Calculations on the reaction Ga(CH3)3(g) → Ga(CH3)2* + CH3* (dissociative adsorption; Ga(CH3)2 goes to the N atom and CH3 to the Ga atom) at two bonded surface atoms (bare Ga and bare N) on clean GaN(10-10), strained by +1.5% in its plane (1.35 nm² cell) with ωB97M-V//r2SCAN+rVV10 (remark: not checked against measurements) yield an E_ads of the unreacted molecule (negative = bound) of -1.69 eV and an energy change on going from the separated reactants to the product of -2.59 eV.
Calculations on the reaction O-H* + Ta(NMe2)5 → O-Ta(NMe2)4* + HNMe2 (first ligand exchange) on Ge(100)-(2×1), with one OH and one H on each dimer, and every OH on the same side of the row (1.28 nm² cell) with RPBE//r2SCAN+rVV10 (remark: not checked against measurements) yield an E_ads of the unreacted molecule (negative = bound) of 1.30 eV, an E(separated products) − E(separated reactants) of -0.24 eV, a ΔE_rxn from the separated reactants to the separated products, at the most favourable site found of -0.43 eV, an E_rxn with the gaseous product still adsorbed, relative to the separated reactants of 0.22 eV and an energy of desorption of the gaseous product of -0.47 eV.
With rev-vdW-DF2//r2SCAN+rVV10, we obtain for the reaction Si-H* + InMe3 → Si-InMe2* + CH4 (ligand exchange on a hydrogen-ended surface) on 4H-SiC(0001), with one H on each top Si atom (0.98 nm² cell) (remark: not checked against measurements; on the hexagonally stacked one of this polytype's two terraces) a binding energy of the reactant to the surface (negative if bound) of -0.40 eV, a net energy change from isolated reactants to isolated products of -0.91 eV, a net energy change for adsorption plus surface reaction, starting from separated reactants and excluding product desorption of -1.05 eV and a volatile by-product desorption energy of 0.14 eV.
With ωB97M-V//r2SCAN+rVV10, we obtain for the reaction Hf-O-H* + ZrCl4 → Hf-O-ZrCl3* + HCl (next cycle's ligand exchange; following O-H* + HfCl4 → O-HfCl3* + HCl and then O-HfCl3* + H2O → O-HfCl2(OH)* + HCl and then O-HfCl2(OH)* + H2O → O-HfCl(OH)2* + HCl and then O-HfCl(OH)2* + H2O → O-Hf(OH)3* + HCl; the grafted Hf is bonded to one O and one OH of the surface) on α-cristobalite SiO2(101) with 4.9 single silanols per nm² (1.63 nm² cell) (remark: not checked against measurements) an E_ads of the unreacted molecule (negative = bound) of -2.11 eV.
Calculations on the etch step SF6(g) → 2 F (each on 1 Ru) + SF4 (near the surface, with no covalent bond to it) (SF6 breaking its S-F bond) on (110)-oriented RuO₂ with a clean surface (simulation cell with a 1.18 nm² cross-section parallel to the surface) with RPBE//r2SCAN+rVV10 (remark: not checked against measurements; its electronic state is in doubt; r2SCAN+rVV10's magnetism here may be an artefact) yield an adsorption energy E_ads prior to reaction, with negative values for exothermic adsorption of 0.37 eV and an energy change from the separated reactants to the product of -1.34 eV.
With rev-vdW-DF2//r2SCAN+rVV10, we obtain for the etch step F2(g) → F (on a further Ge) + F (on a further Si), with the surface's Si-Ge and Ge-F parted, and Ge-F formed (the first reaction of F2 near the Si-Si back bond of (*Si)SiF3; once the site has reacted with 2 F2) on Si₀.₅Ge₀.₅(100)-(2×1) slab with every dimer atom bonded to a single F (near the site: one Si atom starts bonded to Si at 2.34, Si at 2.36, Si at 2.38, Ge at 2.40 Å, 1.22 nm² cell) (remark: not checked against measurements; one random arrangement of the alloy) an adsorption energy E_ads prior to reaction, with negative values for exothermic adsorption of -0.14 eV and an energy change from the separated reactants to the product of -5.73 eV.
With rev-vdW-DF2//r2SCAN+rVV10, we obtain for the etch step (*Si)2(*SiCl)SiCl + Cl(g) → (*Si)(*SiCl)SiCl2 + *Si (Cl• breaking the Si-Si back bond; doped with P; P in place of a subsurface Si, two bonds from the site) on Si(100) 2×1 with both atoms of every dimer bearing one Cl (simulation cell with a 1.18 nm² cross-section parallel to the surface) (remark: not checked against measurements; the radical is already chemically bound; without the halogen atom's spin-orbit coupling) an adsorption energy E_ads prior to reaction, with negative values for exothermic adsorption of -2.64 eV.
With RPBE//r2SCAN+rVV10, we obtain for the reaction NH3(g) → NH2* + H* (dissociative adsorption; NH2 goes to the In atom and H to the N atom) at two bonded surface atoms (bare In and bare N) on clean InN (112̄0) facet (cell cross-section 1.40 nm² parallel to the surface) (remark: not checked against measurements) an E_ads of the unreacted molecule (negative = bound) of -0.91 eV and an energy change on going from the separated reactants to the product of -0.79 eV.
With rev-vdW-DF2//r2SCAN+rVV10, we obtain for the ligand transfer F* + AlCl2(CH3) → Cl* + AlFCl(CH3), which hands Cl to a top Hf atom (originally bonded to 6 F) on (100) HfF₄ surface (simulation cell with a 1.52 nm² cross-section parallel to the surface) (remark: not checked against measurements) an adsorption energy E_ads prior to reaction, with negative values for exothermic adsorption of -1.41 eV, an energy of reaction between the separated reactants and the separated products of -0.01 eV, an energy change from the separated reactants to the products as adsorbed, desorption not included of -1.53 eV and a ΔE_des of the gaseous product of 1.53 eV.
With RPBE//r2SCAN+rVV10, we obtain for the reaction OH* + H2O2 → OOH* + H2O (surface group's replacement) on hydroxylated monoclinic HfO2(-111), with 2.3 terminal OH and 2.3 bridging OH per nm² (1.31 nm² cell) (remark: not checked against measurements; includes a rearrangement of the surface; the reference surface relaxed to a lower form; the surface rearranged as it relaxed) a binding energy of the reactant to the surface (negative if bound) of -0.75 eV.
With HSE06-D3(BJ)//r2SCAN+rVV10, we obtain for the ligand transfer F* + SiCl(CH3)3 → Cl* + SiF(CH3)3, which hands Cl to a top Al atom (originally bonded to 3 O and 3 F) on α-Al₂O₃(0001) slab with a fluorinated surface holding 15.3 F per nm² (simulation cell with a 1.37 nm² cross-section parallel to the surface) (remark: not checked against measurements) an adsorption energy E_ads prior to reaction, with negative values for exothermic adsorption of -0.43 eV and an overall reaction energy for the lowest-energy surface structure found, separated reactants to separated products of 0.65 eV.
With RPBE//r2SCAN+rVV10, we obtain for the ligand transfer O* + SiF4 → O-SiF3* + F*, which hands F to a top Ti atom (originally bonded to 5 O) on pristine rutile TiO₂(110) (simulation cell with a 1.15 nm² cross-section parallel to the surface) (remark: not checked against measurements; sensitive to the slab's thickness) an adsorption energy E_ads prior to reaction, with negative values for exothermic adsorption of 0.26 eV and an energy change from the separated reactants to the product of -0.41 eV.
Calculations on the reaction PH3(g) + CH3* → PH2* + CH4(g) (exchange with a surface group; the molecule's H atom bonds to the surface group's C atom, and the rest of the molecule stays on the surface) at a surface In atom on InSb (110) surface, otherwise clean (neighbouring Sb atom carrying H, lateral cell area 1.80 nm²) with r2SCAN+rVV10 (remark: not checked against measurements) yield an E_ads of the unreacted molecule (negative = bound) of -0.69 eV, an E(separated products) − E(separated reactants) of -0.70 eV, an E_rxn with the gaseous product still adsorbed, relative to the separated reactants of -0.93 eV and an energy of desorption of the gaseous product of 0.23 eV.
Calculations on the etch step (*NH)2(*O)Si(OH) + H2O(g) → (*NH)2Si(OH)2 + *OH (H2O breaking the Si-O back bond) on amorphous Si2N2O with 1.7 NH2, 3.4 OH and 3.4 NH per nm² (at the Si that starts bonded to O at 1.62, O at 1.66, N at 1.70 and N at 1.73 Å, whose 1.66 Å bond breaks, 1.18 nm² cell) with rev-vdW-DF2//r2SCAN+rVV10 (remark: not checked against measurements; one patch of a glass that a learned potential made; one site of one small amorphous model; the surface is metastable, as it has a lower form) yield an adsorption energy ΔE_ads of the unreacted species (more negative = more strongly bound) of -0.68 eV.
With r2SCAN+rVV10, we obtain for the etch step (*C)2(*CH)CH + HCl(g) → (*C)2CHCl + *CH2 (HCl breaking the C-C dimer bond) on dimer-reconstructed diamond(100)-(2×1) capped with one H per dimer atom (computational cell spanning 1.01 nm² in the surface plane) (remark: not checked against measurements) an adsorption energy ΔE_ads of the unreacted species (more negative = more strongly bound) of -0.17 eV and an E_rxn (product minus isolated reactants) of 1.41 eV.
Calculations on the etch step (*N)ZrF3 + HF(g) → *NH + ZrF4(g) (HF breaking the last Zr-N back bond; once the site has reacted with 2 HF; Zr in place of the reacting Si atom; the site also has a dative bond to *NH2) on β-Si3N4(0001) with 6.0 NH2 and 6.0 NH per nm² (1.50 nm² cell) with r2SCAN+rVV10 (remark: not checked against measurements) yield an adsorption energy ΔE_ads of the unreacted species (more negative = more strongly bound) of -0.88 eV.
With HSE06-D3(BJ)//r2SCAN+rVV10, we obtain for the reaction O-H* + ZrCp(NMe2)3 → O-Zr(C5H5)(NMe2)2* + HNMe2 (first ligand exchange) on hydroxylated bixbyite In₂O₃(111) (3.4 bridging OH nm⁻²) (cell cross-section 1.78 nm² parallel to the surface) (remark: not checked against measurements) an E_ads of the unreacted molecule (negative = bound) of -1.76 eV, an E(separated products) − E(separated reactants) of -1.01 eV, a ΔE_rxn from the separated reactants to the separated products, at the most favourable site found of -2.12 eV, an E_rxn with the gaseous product still adsorbed, relative to the separated reactants of -1.88 eV and an energy of desorption of the gaseous product of 0.87 eV.
With RPBE//r2SCAN+rVV10, we obtain for the ligand transfer F* + HCOOH → HCOO* + HF, which hands HCOO to a top Zn atom (originally bonded to 5 F) on (110) ZnF₂ surface (simulation cell with a 1.65 nm² cross-section parallel to the surface) (remark: not checked against measurements) an adsorption energy E_ads prior to reaction, with negative values for exothermic adsorption of -0.63 eV, an energy change from the separated reactants to the products as adsorbed, desorption not included of 0.06 eV and an overall reaction energy for the lowest-energy surface structure found, separated reactants to separated products of -0.02 eV.
With r2SCAN+rVV10, we obtain for the etch step CF4(g) → CF3 (on 1 P) + F (on 1 In) (CF4 breaking its C-F bond) on (110)-oriented InP with a clean surface (simulation cell with a 1.47 nm² cross-section parallel to the surface) (remark: not checked against measurements) an adsorption energy E_ads prior to reaction, with negative values for exothermic adsorption of -0.25 eV and an energy change from the separated reactants to the product of -0.54 eV.
Calculations on the reaction CoCp(CO)2 → Co(C5H5)(CO)* + CO* (dissociative adsorption) on pristine Al(111) surface (cell cross-section 1.10 nm² parallel to the surface) with RPBE//r2SCAN+rVV10 (remark: not checked against measurements) yield an E_ads of the unreacted molecule (negative = bound) of -0.07 eV, an energy change on going from the separated reactants to the product of 0.55 eV and a reaction energy for the lowest-energy site found, from separated reactants to product of 0.45 eV.
With HSE06-D3(BJ)//r2SCAN+rVV10, we obtain for the ligand transfer F* + SiCl2(CH3)2 → Cl* + SiFCl(CH3)2, which hands Cl to the added Ga atom (originally bonded to 6 F) on GaF₃(011̄2) surface with one added formula unit of GaF₃ (simulation cell with a 2.01 nm² cross-section parallel to the surface) (remark: not checked against measurements) an adsorption energy E_ads prior to reaction, with negative values for exothermic adsorption of -0.94 eV, an energy change from the separated reactants to the products as adsorbed, desorption not included of -0.36 eV and an overall reaction energy for the lowest-energy surface structure found, separated reactants to separated products of -0.79 eV.
With RPBE//r2SCAN+rVV10, we obtain for the ligand transfer F* + Sn(acac)2 → acac* + SnF(acac), which hands acac to a top Sr atom (originally bonded to 7 F) on (111) SrF₂ surface (simulation cell with a 1.29 nm² cross-section parallel to the surface) (remark: not checked against measurements) an adsorption energy E_ads prior to reaction, with negative values for exothermic adsorption of 0.55 eV and an energy of reaction between the separated reactants and the separated products of 0.63 eV.
With HSE06-D3(BJ)//r2SCAN+rVV10, we obtain for the ligand transfer F* + SiBr(CH3)3 → Br* + SiF(CH3)3, which hands Br to a top Ga atom (originally bonded to 3 F and 2 O) on fluorinated β-phase Ga₂O₃(010) with 11.6 F per square nanometre (simulation cell with a 1.37 nm² cross-section parallel to the surface) (remark: not checked against measurements; the surface is metastable, as it has a lower form) an adsorption energy E_ads prior to reaction, with negative values for exothermic adsorption of -1.04 eV, an energy change from the separated reactants to the products as adsorbed, desorption not included of -1.45 eV and an overall reaction energy for the lowest-energy surface structure found, separated reactants to separated products of -1.09 eV.
Calculations on the reaction SiH4 → SiH3* + H* (dissociative adsorption) on pristine Re(0001) surface (cell cross-section 1.05 nm² parallel to the surface) with r2SCAN+rVV10 (remark: not checked against measurements) yield an E_ads of the unreacted molecule (negative = bound) of -3.13 eV, an energy change on going from the separated reactants to the product of -3.35 eV and a reaction energy for the lowest-energy site found, from separated reactants to product of -3.43 eV.